When the (100) face of Ba2CdB2O6 (C2/m) (4.2-Å-thick slab) is calculated with r2SCAN+D3(BJ)+SOC, the electron affinity is 1.31 eV.

When a niobium-for-bismuth substitution (site 1 of 3) in nevskite (BiSe) (P-3m1) (substituted fraction x = 1/18) is calculated with rVV10 (remark: doubtful: the moment doesn't fit the electron count, so bands are partly filled on this k-mesh), the computed HOMO-LUMO gap is 0.000 eV.

When a freestanding sheet of TaMoReS6 (Cm) (2-layer stack) is calculated with LDA, the computed energy gap is 0.88 eV.

We ran PBEsol on the (001) face of In2Se (Cmcm) (12.0-Å-thick slab) and found that its density of states within about 0.2 eV of the Fermi energy is 0.234 states/eV per atom.

We ran HISS on the (100) face of Rb3AuSn4 (Pmmn) (7.1-Å-thick slab) and found that its electron affinity is 1.90 eV.

We ran HSE06 on the (010) surface of Sc6AsS5 (C2/m) (5.5 Å film) and found that its WF is 2.63 eV.

We ran PBEsol on a platinum-for-gold substitution in Zr2AuAl2 (P4/mbm) (substituted fraction x = 1/8) and found that its substitutional energy is -0.94 eV.

When the (100) surface of BaFe2Se4 (I4/m) (11.5 Å film) is calculated with r2SCAN, the mean distance to the closest neighbouring atom is 2.477 Å, the film thickness (nucleus to nucleus) is 11.71 Å and the minimum distance between any two atoms is 2.309 Å.